DFT results

the tool for HSE06 with many-body dispersion gives rhombohedral AlGeTe [R-3m] (scheme: MBD-FI, parts: layers) an E_exf (HSE06, no dispersion) of -1.2 meV/Å^2.